Relaxed structures from a DFT study of a Si vacancy near the interface of SiO2 on Si0.5Ge0.5(001) strained to Si

They can include metastable forms and reference structures, such as a clean host or a free molecule. Learned potentials proposed many of the starting structures, and made any amorphous part.

A periodic cell (Ge44H6O69Si88, charge +1, net moment 1 μB), relaxed in r2SCAN:
207
Lattice="10.8886 0 0 0 10.8886 0 0.5626 0.159 30.5215" pbc="T T T"
O 2.859 8.178 0.141
O 8.373 2.682 0.256
Si 4.389 4.142 0.636
Si 1.695 7.098 0.583
Si 3.933 9.34 0.61
Si 1.317 1.222 0.677
Si 7.496 7.348 0.735
Si 9.139 9.099 0.724
Si 7.284 1.552 0.756
Si 9.451 3.784 0.843
Si 2.796 5.401 1.867
Ge 5.619 8.233 1.916
Si 8.306 5.502 1.984
Ge 0.133 8.238 1.96
Si 2.815 10.891 1.998
Ge 5.715 2.798 2.05
Si 8.286 10.822 2.102
Ge 0.109 2.615 2.16
Ge 4.203 6.777 3.279
Ge 4.217 1.394 3.35
Si 1.524 4.081 3.368
Ge 9.707 6.796 3.41
Si 1.487 9.564 3.408
Ge 9.618 1.266 3.54
Si 7.016 4.168 3.452
Si 6.874 9.556 3.453
Si 2.874 8.183 4.727
Si 2.881 2.774 4.774
Si 8.317 2.771 4.84
Ge 0.166 5.396 4.829
Ge 5.553 5.451 4.811
Si 8.297 8.197 4.775
Ge 0.143 10.813 4.918
Ge 5.532 10.9 4.852
Ge 1.542 1.393 6.197
Ge 6.956 1.4 6.218
Si 4.189 4.102 6.2
Si 9.661 4.075 6.231
Ge 1.559 6.821 6.179
Ge 6.966 6.833 6.2
Si 4.156 9.517 6.193
Si 9.598 9.493 6.24
Ge 0.153 2.751 7.647
Ge 5.576 2.788 7.623
Si 2.865 5.436 7.617
Si 8.297 5.417 7.597
Ge 5.571 8.221 7.622
Ge 11.025 8.173 7.608
Si 2.838 10.864 7.601
Si 8.281 10.874 7.621
Ge 4.177 1.377 8.972
Ge 9.626 1.354 9.029
Si 1.545 4.096 9.017
Si 6.973 4.106 9.02
Ge 4.19 6.821 9.033
Ge 9.637 6.782 8.997
Si 1.494 9.54 8.994
Si 6.945 9.562 9.03
Si 2.883 2.755 10.412
Si 8.288 2.754 10.431
Ge 5.597 5.431 10.443
Ge 11.03 5.405 10.414
Si 2.824 8.23 10.411
Si 8.301 8.185 10.379
Ge 5.54 10.915 10.416
Ge 11.02 10.85 10.442
Ge 1.554 1.368 11.806
Ge 6.909 1.407 11.844
Si 4.223 4.07 11.825
Si 9.652 4.075 11.805
Ge 1.52 6.807 11.807
Ge 6.981 6.847 11.831
Si 9.619 9.486 11.798
Si 4.123 9.612 11.794
Ge 5.524 8.292 13.132
Si 8.225 10.804 13.134
Ge 11.053 2.74 13.193
Si 2.905 5.436 13.179
Si 8.336 5.419 13.199
Ge 10.983 8.143 13.232
Si 2.84 10.915 13.302
Ge 5.555 2.791 13.35
Ge 9.598 1.278 14.444
Si 1.56 4.119 14.549
Ge 4.242 6.861 14.554
Si 1.497 9.475 14.603
Si 6.876 9.557 14.602
Si 7.006 4.191 14.666
Ge 9.588 6.785 14.694
Ge 4.155 1.394 14.81
Si 10.781 10.638 15.813
Si 8.371 2.706 15.884
Ge 11.102 5.4 16.007
Ge 6.022 5.97 16.001
Si 7.882 7.923 15.977
Si 2.889 8.193 16.024
Si 3.021 3.09 16.1
Ge 5.622 10.902 16.185
O 0.826 0.681 16.781
Si 10.048 3.646 17.201
Si 4.283 4.778 17.249
Si 1.772 6.605 17.333
Si 9.148 9.602 17.262
Si 7.302 1.264 17.369
O 2.254 2.631 17.511
Si 4.446 9.254 17.459
Si 0.753 2.004 17.715
O 3.046 5.689 17.838
O 8.319 10.924 17.8
O 4.937 3.941 18.464
H 9.533 4.111 18.509
H 3.675 9.938 18.538
O 0.916 7.108 18.622
O 9.963 9.036 18.555
O 6.929 2.217 18.653
Ge 5.966 8.081 19.088
O 0.366 1.437 19.164
Si 6.273 3.568 19.287
O 7.261 4.873 19.251
O 9.247 6.651 19.3
Si 10.488 7.712 19.335
Si 7.721 6.348 19.78
O 6.267 9.707 19.862
O 4.784 7.319 20.212
Si 10.907 1.255 20.722
O 5.82 3.254 20.787
O 10.946 8.117 20.823
O 9.304 1.158 21.032
O 4.799 0.822 21.081
Si 5.722 10.382 21.231
O 0.658 10.727 21.211
O 0.632 2.549 21.43
O 7.721 6.377 21.397
O 3.265 2.898 21.472
Si 4.769 2.349 21.632
Si 4.551 7.681 21.767
Si 10.883 9.382 21.833
O 1.629 4.909 22.003
O 4.855 9.259 22.032
O 7.016 10.92 22.044
O 3.025 7.271 22.116
O 9.309 9.659 22.112
Si 8.598 0.224 22.174
Si 1.85 3.289 22.172
O 5.533 6.818 22.73
Si 7.003 6.174 22.843
Si 2.352 6.036 22.909
O 5.284 2.503 23.164
O 6.971 4.598 23.221
O 0.75 9.043 23.206
O 8.88 0.891 23.615
O 1.746 2.758 23.688
O 3.533 5.22 23.66
O 1.358 6.633 24.034
O 7.791 6.993 23.988
Si 6.22 3.448 24.09
H 2.168 3.231 24.411
Si 0.712 8.049 24.471
O 7.246 2.504 24.9
O 10.099 7.766 24.935
Si 8.149 1.169 25.019
O 5.33 4.213 25.208
Si 3.973 5.075 25.195
Si 8.654 7.223 25.327
O 7.249 10.763 25.442
O 1.501 8.726 25.692
O 2.758 4.221 25.856
O 4.149 6.522 25.873
O 9.328 1.437 26.092
O 8.762 5.789 26.091
O 5.479 8.822 26.223
O 8.004 8.345 26.306
Si 6.922 9.541 26.456
H 2.934 10.657 26.474
O 0.777 2.685 26.695
Si 4.594 7.656 26.935
Si 2.218 9.463 26.932
Si 2.05 3.565 27.143
Si 10.183 2.229 27.193
O 9.396 3.6 27.58
Si 8.997 5.173 27.562
O 3.283 8.383 27.554
O 3.142 2.62 27.867
O 5.286 4.204 27.951
O 1.113 9.922 28.036
O 6.929 10.186 27.951
O 1.65 4.78 28.121
O 5.462 6.88 28.078
O 5.428 1.498 28.25
O 10.197 6.042 28.257
O 10.4 1.182 28.422
O 7.628 5.339 28.402
Si 4.592 2.851 28.528
Si 6.044 5.477 28.634
Si 6.171 0.262 28.992
Si 0.612 5.543 29.079
Si 11.06 10.733 29.065
O 9.933 9.725 29.674
O 1.426 6.75 29.785
H 7.761 7.284 29.827
O 5.084 10.262 29.814
O 7.256 0.924 29.986
O 4.437 3.133 30.123
H 2.423 2.285 30.189
O 10.965 4.483 30.168
O 5.764 5.402 30.242
O 0.999 0.263 30.394

A periodic cell (Ge44H6O69Si88, charge +1, net moment 1 μB), relaxed in r2SCAN:
207
Lattice="10.8886 0 0 0 10.8886 0 0.5626 0.159 30.5215" pbc="T T T"
O 2.856 8.116 0.132
O 8.369 2.637 0.262
Si 1.278 1.247 0.645
Si 4.378 4.09 0.569
Si 1.683 7.035 0.563
Si 3.931 9.282 0.605
Si 9.149 9.097 0.719
Si 7.272 1.507 0.754
Si 9.437 3.755 0.841
Si 7.497 7.337 0.759
Si 2.801 5.353 1.864
Ge 5.697 2.771 2.036
Si 8.303 5.479 2.005
Ge 0.136 8.203 1.959
Ge 5.613 8.207 1.959
Si 2.771 10.856 1.961
Si 8.281 10.798 2.127
Ge 0.089 2.599 2.189
Ge 4.186 1.367 3.347
Ge 4.197 6.739 3.315
Si 1.523 4.06 3.401
Ge 9.701 6.782 3.442
Si 1.486 9.535 3.426
Si 6.999 4.138 3.47
Si 6.874 9.537 3.497
Ge 9.606 1.25 3.582
Si 2.882 2.754 4.819
Si 2.878 8.168 4.776
Si 8.303 8.187 4.836
Si 8.31 2.762 4.891
Ge 0.172 5.391 4.875
Ge 5.557 5.427 4.864
Ge 5.522 10.898 4.885
Ge 0.149 10.797 4.958
Ge 1.544 1.379 6.266
Ge 6.95 1.392 6.282
Si 4.191 4.083 6.271
Si 9.663 4.072 6.294
Ge 1.564 6.815 6.251
Ge 6.969 6.82 6.269
Si 4.162 9.516 6.257
Si 9.613 9.488 6.313
Ge 0.165 2.756 7.73
Ge 5.589 2.784 7.716
Si 2.875 5.432 7.704
Si 8.313 5.421 7.688
Ge 0.157 8.178 7.705
Ge 5.583 8.225 7.704
Si 2.851 10.866 7.693
Si 8.294 10.879 7.704
Ge 4.186 1.384 9.089
Ge 9.636 1.371 9.135
Si 1.554 4.101 9.131
Si 6.988 4.113 9.123
Ge 4.195 6.833 9.133
Ge 9.661 6.786 9.11
Si 1.517 9.546 9.114
Si 6.972 9.56 9.13
Si 8.34 8.201 10.51
Ge 5.562 10.908 10.527
Si 2.911 2.787 10.552
Si 8.314 2.786 10.564
Ge 11.054 5.419 10.56
Ge 5.621 5.46 10.55
Si 2.842 8.23 10.56
Ge 11.045 10.877 10.562
Ge 1.582 1.389 11.947
Si 9.661 9.509 11.945
Si 4.179 9.594 11.946
Ge 6.919 1.426 11.954
Si 9.671 4.109 11.985
Si 4.237 4.152 11.974
Ge 1.531 6.817 12.001
Ge 7.018 6.852 11.964
Ge 5.591 8.272 13.313
Si 8.245 10.834 13.258
Ge 11.104 2.783 13.363
Si 2.953 5.502 13.425
Si 8.357 5.477 13.41
Si 2.882 10.91 13.43
Ge 5.585 2.849 13.455
Ge 10.997 8.172 13.452
Ge 9.641 1.278 14.56
Si 1.603 4.153 14.777
Si 7.05 4.179 14.85
Si 1.609 9.458 14.802
Si 6.928 9.577 14.76
Ge 4.173 1.467 14.88
Ge 4.315 6.955 14.853
Ge 9.558 6.85 14.979
Si 10.947 10.736 15.932
Si 8.492 2.746 16.034
Ge 5.725 0.155 16.178
Ge 0.302 5.528 16.225
Si 3.032 3.03 16.329
Ge 5.85 5.703 16.283
Si 8.069 8.288 16.361
Si 3.062 8.363 16.382
O 1.037 0.978 16.6
Si 10.157 3.718 17.341
Si 7.414 1.264 17.444
Si 4.242 4.605 17.5
Si 9.429 9.784 17.47
Si 1.929 6.686 17.569
Si 4.244 10.103 17.741
Si 0.81 2.047 17.794
O 2.324 2.649 17.811
H 3.086 0.113 17.949
O 8.462 0.124 18.001
O 3.063 5.611 18.051
Ge 6.756 7.021 18.245
O 6.797 2.039 18.727
H 9.651 4.028 18.687
O 5.048 4.022 18.787
O 10.041 9.001 18.774
O 1.19 7.283 18.887
O 11.209 1.183 19.064
O 5.077 10.141 19.166
O 9.675 6.414 19.423
Si 6.338 3.373 19.505
O 5.321 7.266 19.452
Si 10.67 7.71 19.54
O 7.605 4.396 19.62
Si 8.183 5.911 19.858
Si 10.838 1.287 20.634
Si 5.394 10.39 20.748
O 9.23 1.274 20.878
O 5.837 2.941 20.958
Si 4.886 7.434 21.022
O 6.936 10.818 21.031
O 0.6 2.664 21.138
O 10.968 8.178 21.058
O 0.555 10.84 21.327
O 4.494 0.691 21.375
O 3.353 6.975 21.367
O 3.213 2.94 21.521
O 8.193 6.138 21.461
O 5.052 8.99 21.468
Si 8.315 0.276 21.788
Si 4.637 2.251 21.793
O 1.621 5.004 21.793
Si 10.725 9.521 21.939
Si 1.736 3.392 22.023
O 9.123 9.77 21.978
O 5.768 6.561 22.068
Si 2.529 6.148 22.496
Si 7.14 6.011 22.697
O 8.162 0.959 23.25
O 6.973 4.472 23.187
O 5.125 2.468 23.323
O 11.299 9.33 23.428
O 1.424 2.929 23.535
O 3.553 5.352 23.485
O 1.633 7.055 23.487
O 7.652 6.92 23.938
Si 6.135 3.449 24.136
H 1.863 3.362 24.274
Si 0.685 8.032 24.348
O 10.162 7.328 24.683
Si 8.004 1.183 24.844
O 7.109 2.519 25.029
Si 3.882 5.165 25.048
O 5.259 4.345 25.156
Si 8.654 7.11 25.2
O 7.262 10.749 25.429
O 9.403 1.465 25.646
O 2.665 4.293 25.708
O 1.373 8.473 25.736
O 4.043 6.595 25.761
O 8.648 5.72 26.041
O 8.167 8.363 26.132
O 5.591 8.734 26.179
H 2.75 10.54 26.238
Si 7.016 9.486 26.409
O 0.796 2.646 26.57
Si 10.165 2.147 26.911
Si 4.616 7.627 26.862
Si 2.152 9.351 26.855
Si 2.066 3.541 27.019
O 9.353 3.483 27.384
Si 8.986 5.067 27.476
O 3.338 8.411 27.489
O 3.207 2.604 27.683
O 5.396 4.082 27.88
O 6.994 10.103 27.925
O 5.463 6.762 27.957
O 1.115 9.833 28.015
O 10.289 1.013 28.083
O 1.681 4.674 28.102
O 10.233 5.902 28.132
O 5.412 1.375 28.224
Si 4.625 2.771 28.441
O 7.674 5.265 28.405
Si 6.075 5.39 28.568
Si 11.016 10.721 28.939
Si 6.205 0.168 28.97
Si 0.619 5.451 29.03
O 9.936 9.737 29.669
O 1.42 6.663 29.76
O 5.143 10.148 29.803
H 7.747 7.25 29.856
O 7.262 0.873 29.973
O 4.443 3.087 30.034
O 10.927 4.428 30.133
O 0.934 0.454 30.197
O 5.737 5.356 30.169
H 2.468 2.384 30.283

A periodic cell (Ge44H6O69Si88, charge +2), relaxed in r2SCAN:
207
Lattice="10.8886 0 0 0 10.8886 0 0.5626 0.159 30.5215" pbc="T T T"
O 2.851 8.121 0.133
O 8.368 2.638 0.263
Si 1.679 7.036 0.548
Si 1.273 1.24 0.626
Si 4.377 4.09 0.551
Si 3.931 9.284 0.591
Si 7.272 1.505 0.74
Si 7.491 7.331 0.745
Si 9.142 9.095 0.701
Si 9.441 3.756 0.828
Si 2.804 5.356 1.86
Ge 5.691 2.768 2.027
Si 8.302 5.48 1.999
Ge 0.129 8.204 1.951
Ge 5.612 8.206 1.951
Si 2.771 10.859 1.954
Si 8.284 10.797 2.123
Ge 0.096 2.598 2.179
Ge 4.186 1.367 3.338
Ge 4.197 6.741 3.305
Si 1.524 4.061 3.389
Ge 9.701 6.782 3.433
Si 1.484 9.534 3.41
Si 6.996 4.135 3.454
Si 6.874 9.536 3.486
Ge 9.611 1.254 3.568
Si 2.881 2.753 4.819
Si 2.878 8.169 4.776
Si 8.303 8.187 4.836
Si 8.308 2.763 4.89
Ge 0.174 5.391 4.871
Ge 5.56 5.429 4.86
Ge 5.524 10.898 4.88
Ge 0.151 10.796 4.953
Ge 1.563 6.813 6.245
Si 4.163 9.519 6.249
Ge 1.543 1.377 6.259
Ge 6.95 1.389 6.276
Si 4.193 4.086 6.261
Si 9.664 4.074 6.285
Ge 6.97 6.819 6.264
Si 9.615 9.49 6.305
Ge 0.163 2.755 7.732
Ge 5.589 2.785 7.718
Si 2.877 5.433 7.708
Si 8.317 5.422 7.692
Ge 0.158 8.178 7.706
Ge 5.581 8.224 7.706
Si 2.854 10.866 7.698
Si 8.296 10.881 7.709
Ge 4.187 1.388 9.088
Ge 9.636 1.372 9.136
Si 1.555 4.1 9.127
Si 6.989 4.112 9.12
Ge 4.195 6.834 9.132
Ge 9.662 6.789 9.108
Si 1.518 9.545 9.111
Si 6.971 9.559 9.126
Si 8.338 8.2 10.518
Ge 5.565 10.91 10.535
Si 2.91 2.788 10.563
Si 8.313 2.787 10.575
Ge 11.058 5.422 10.566
Ge 5.623 5.461 10.558
Si 2.842 8.23 10.57
Ge 11.047 10.876 10.569
Si 9.662 9.508 11.948
Si 4.18 9.596 11.947
Ge 1.582 1.387 11.952
Ge 6.918 1.427 11.96
Si 9.673 4.114 11.986
Si 4.239 4.153 11.977
Ge 1.534 6.817 12.005
Ge 7.019 6.852 11.968
Ge 5.589 8.271 13.326
Si 8.246 10.833 13.269
Ge 11.104 2.782 13.374
Si 2.956 5.502 13.44
Si 8.361 5.479 13.422
Si 2.884 10.91 13.442
Ge 5.586 2.85 13.469
Ge 10.997 8.169 13.464
Ge 9.639 1.281 14.568
Si 1.604 4.152 14.785
Si 1.612 9.456 14.808
Si 6.929 9.576 14.768
Ge 4.174 1.468 14.887
Si 7.051 4.184 14.859
Ge 4.313 6.956 14.864
Ge 9.558 6.854 14.992
Si 10.947 10.737 15.941
Si 8.494 2.749 16.048
Ge 5.726 0.155 16.189
Ge 0.304 5.526 16.239
Si 3.034 3.03 16.346
Ge 5.854 5.708 16.294
Si 8.064 8.288 16.378
Si 3.062 8.364 16.396
O 1.038 0.986 16.593
Si 10.159 3.718 17.355
Si 7.415 1.265 17.457
Si 4.245 4.608 17.513
Si 9.432 9.784 17.484
Si 1.929 6.688 17.584
Si 0.81 2.04 17.802
O 2.322 2.646 17.82
Si 4.243 10.108 17.753
H 3.08 0.114 17.948
O 8.463 0.125 18.006
O 3.064 5.611 18.058
Ge 6.756 7.018 18.268
O 6.795 2.041 18.733
H 9.656 4.025 18.702
O 5.056 4.028 18.794
O 10.045 9 18.782
O 1.192 7.287 18.897
O 11.204 1.165 19.059
O 5.076 10.146 19.171
O 9.679 6.415 19.425
O 5.314 7.276 19.443
Si 6.341 3.374 19.518
O 7.611 4.396 19.621
Si 10.672 7.712 19.555
Si 8.194 5.905 19.875
Si 10.839 1.284 20.635
Si 5.396 10.393 20.757
O 9.232 1.274 20.876
O 5.839 2.943 20.967
Si 4.886 7.436 21.021
O 6.94 10.819 21.028
O 0.606 2.667 21.115
O 10.967 8.18 21.07
O 0.558 10.841 21.332
O 4.496 0.692 21.381
O 3.354 6.976 21.362
O 3.214 2.94 21.522
O 8.208 6.13 21.474
O 5.056 8.989 21.468
Si 8.316 0.28 21.791
Si 4.635 2.252 21.803
O 1.623 5.006 21.786
Si 1.734 3.394 22.015
Si 10.726 9.526 21.951
O 9.124 9.776 21.987
O 5.778 6.555 22.05
Si 2.53 6.149 22.493
Si 7.141 6.008 22.702
O 8.157 0.971 23.247
O 6.971 4.471 23.192
O 5.122 2.469 23.332
O 11.302 9.333 23.438
O 1.408 2.928 23.522
O 3.558 5.355 23.479
O 1.636 7.056 23.484
O 7.644 6.924 23.94
Si 6.134 3.45 24.142
H 1.844 3.359 24.265
Si 0.686 8.028 24.349
O 10.161 7.321 24.677
Si 8.001 1.185 24.842
O 7.106 2.521 25.038
Si 3.88 5.167 25.043
O 5.258 4.349 25.161
Si 8.654 7.109 25.196
O 7.263 10.747 25.422
O 9.401 1.462 25.645
O 2.662 4.291 25.698
O 1.37 8.461 25.742
O 4.037 6.595 25.762
O 8.644 5.718 26.037
O 8.172 8.362 26.132
O 5.594 8.731 26.171
H 2.741 10.54 26.228
Si 7.018 9.483 26.398
O 0.794 2.643 26.563
Si 2.152 9.348 26.849
Si 10.164 2.147 26.905
Si 4.615 7.629 26.856
Si 2.064 3.539 27.006
O 9.354 3.482 27.387
Si 8.983 5.065 27.469
O 3.342 8.417 27.489
O 3.204 2.603 27.675
O 5.394 4.084 27.879
O 6.995 10.101 27.917
O 5.463 6.766 27.956
O 1.12 9.83 28.018
O 10.291 1.015 28.083
O 1.681 4.671 28.094
O 10.229 5.903 28.131
O 5.414 1.379 28.223
Si 4.621 2.772 28.431
O 7.675 5.264 28.404
Si 6.076 5.393 28.558
Si 11.012 10.716 28.928
Si 6.207 0.167 28.955
Si 0.619 5.45 29.015
O 9.927 9.73 29.656
O 1.421 6.662 29.751
H 7.741 7.24 29.844
O 5.145 10.15 29.797
O 7.265 0.866 29.967
O 4.432 3.087 30.028
O 10.933 4.432 30.13
O 0.916 0.436 30.209
O 5.739 5.358 30.164
H 2.457 2.37 30.251

A periodic cell (Ge44H6O69Si88), relaxed in r2SCAN:
207
Lattice="10.8886 0 0 0 10.8886 0 0.5626 0.159 30.5215" pbc="T T T"
O 8.394 2.666 0.241
O 2.912 8.15 0.155
Si 4.393 4.064 0.589
Si 1.761 7.064 0.616
Si 3.99 9.306 0.634
Si 1.355 1.185 0.664
Si 7.314 1.522 0.745
Si 7.513 7.337 0.737
Si 9.19 9.058 0.699
Si 9.467 3.755 0.871
Si 2.817 5.337 1.853
Ge 5.639 8.193 1.949
Ge 5.704 2.735 2.022
Si 8.297 5.474 1.977
Ge 0.152 8.187 1.957
Si 2.836 10.861 1.996
Si 8.298 10.779 2.071
Ge 0.101 2.544 2.161
Ge 4.189 6.732 3.29
Ge 4.206 1.366 3.368
Si 1.508 4.04 3.361
Si 6.977 4.14 3.433
Ge 9.685 6.773 3.415
Si 1.474 9.542 3.406
Si 6.879 9.543 3.461
Ge 9.588 1.224 3.552
Si 2.837 8.146 4.714
Si 2.851 2.745 4.774
Si 8.269 2.741 4.818
Ge 0.13 5.355 4.819
Ge 5.516 5.402 4.813
Si 8.276 8.176 4.778
Ge 0.109 10.774 4.916
Ge 5.51 10.866 4.858
Ge 1.489 1.372 6.198
Ge 6.906 1.392 6.231
Si 9.596 4.05 6.225
Si 4.132 4.076 6.221
Ge 1.503 6.799 6.183
Ge 6.912 6.816 6.187
Si 4.103 9.488 6.188
Si 9.557 9.473 6.262
Ge 10.967 2.723 7.635
Ge 5.504 2.759 7.639
Si 2.79 5.411 7.618
Si 8.217 5.395 7.578
Ge 10.961 8.143 7.622
Ge 5.503 8.188 7.607
Si 2.767 10.832 7.586
Si 8.22 10.858 7.624
Ge 4.077 1.346 8.98
Ge 9.545 1.349 9.05
Si 1.444 4.078 9.02
Si 6.884 4.108 9.028
Ge 4.104 6.808 9.037
Ge 9.53 6.765 8.999
Si 1.423 9.525 9.01
Si 6.854 9.547 9.016
Si 2.76 2.721 10.407
Si 8.19 2.764 10.431
Ge 10.899 5.373 10.403
Si 2.745 8.212 10.426
Si 8.182 8.173 10.372
Ge 10.932 10.832 10.449
Ge 5.436 10.875 10.405
Ge 5.487 5.42 10.453
Ge 1.429 1.36 11.849
Ge 6.775 1.41 11.808
Si 4.083 4.051 11.814
Si 9.524 4.084 11.845
Ge 1.373 6.798 11.781
Si 9.49 9.482 11.789
Si 4.039 9.589 11.836
Ge 6.85 6.856 11.852
Si 2.694 5.373 13.141
Si 8.118 10.852 13.095
Ge 10.877 2.708 13.231
Si 8.177 5.438 13.23
Ge 10.832 8.126 13.212
Ge 5.417 8.275 13.223
Ge 5.411 2.774 13.322
Si 2.734 10.893 13.325
Ge 9.363 1.329 14.52
Ge 3.941 6.849 14.509
Si 1.378 4.084 14.58
Si 6.906 4.092 14.648
Si 1.308 9.478 14.579
Si 6.782 9.666 14.614
Ge 9.468 6.779 14.728
Ge 4.013 1.423 14.84
Si 10.736 10.789 15.805
Ge 5.538 5.603 15.88
Si 7.967 2.54 16.039
Si 2.563 8.121 16.02
Si 8.135 8.333 16.01
Ge 10.879 5.315 16.053
Si 2.796 3.038 16.158
Ge 5.506 10.965 16.209
O 0.889 0.917 16.564
Ge 6.155 7.578 16.991
Si 9.732 3.568 17.197
Si 4.308 9.119 17.202
Si 3.98 4.638 17.303
Si 1.508 6.522 17.416
Si 9.282 9.854 17.369
O 2.042 2.756 17.638
Si 0.569 2.057 17.682
O 2.828 5.657 17.902
O 8.318 0.131 18.002
Si 6.81 0.774 18.115
H 9.38 4.094 18.54
O 4.791 3.99 18.554
O 9.979 9.101 18.636
H 3.955 9.314 18.63
O 0.655 6.98 18.741
O 6.762 2.236 18.863
O 11.137 1.266 19.051
O 6.094 10.685 19.264
Si 6.099 3.603 19.409
O 7.203 4.802 19.38
O 8.938 6.856 19.501
Si 10.313 7.752 19.458
Si 7.641 6.143 20.182
O 6.283 7.077 20.226
Si 10.987 1.354 20.647
Si 5.779 10.687 20.846
O 5.579 3.411 20.924
O 10.852 8.212 20.922
O 9.423 1.435 21.087
O 0.875 2.692 21.092
O 4.667 0.909 21.239
O 5.279 9.223 21.334
O 0.675 10.84 21.251
O 3.801 7.045 21.529
Si 5.332 7.615 21.46
O 7.082 0.275 21.657
O 1.972 5.086 21.717
O 8.064 5.813 21.705
Si 4.765 2.391 21.889
Si 10.821 9.53 21.871
Si 8.593 0.479 22.103
Si 1.79 3.509 22.139
O 9.263 9.895 22.105
O 3.26 2.849 22.151
Si 2.849 6.181 22.536
O 6.042 7.067 22.814
Si 7.331 6.123 23.114
O 5.603 2.415 23.273
O 0.591 9.248 23.306
O 1.911 7.069 23.512
O 8.658 1.139 23.565
O 1.037 3.36 23.558
O 3.79 5.329 23.552
O 6.986 4.697 23.778
O 8.275 7.023 24.048
H 1.449 3.727 24.348
Si 6.241 3.395 24.387
Si 1.031 8.123 24.367
Si 8.186 1.198 25.097
Si 3.939 5.09 25.134
O 10.635 7.436 25.072
O 7.228 2.491 25.291
O 5.067 3.964 25.335
Si 9.083 7.184 25.427
O 1.881 8.809 25.547
O 7.426 10.699 25.471
O 2.559 4.461 25.738
O 4.294 6.487 25.843
O 9.497 1.41 26.016
O 8.914 5.751 26.173
O 5.845 8.617 26.184
O 8.459 8.408 26.317
Si 7.211 9.45 26.483
H 3.129 10.725 26.599
O 0.901 2.658 26.652
Si 4.824 7.577 26.91
Si 2.451 9.464 26.915
Si 2.143 3.603 27.059
Si 10.325 2.168 27.166
O 3.554 8.4 27.5
O 3.371 2.701 27.574
O 9.531 3.52 27.606
Si 9.16 5.103 27.628
O 5.62 4.075 27.942
O 1.246 9.792 27.971
O 7.065 10.098 27.97
O 5.626 6.758 28.062
O 5.466 1.372 28.209
O 1.787 4.654 28.222
O 10.555 1.072 28.341
O 10.38 5.979 28.252
Si 4.739 2.801 28.424
O 7.832 5.304 28.516
Si 6.232 5.386 28.674
Si 6.255 0.181 28.984
Si 11.199 10.623 29.012
Si 0.747 5.476 29.134
O 10.05 9.655 29.639
O 1.55 6.708 29.783
H 7.727 7.316 29.833
O 5.187 10.181 29.822
O 7.32 0.914 29.942
O 4.444 3.116 29.995
H 2.44 2.293 30.196
O 11.022 4.47 30.225
O 1.154 0.182 30.314
O 5.838 5.324 30.251
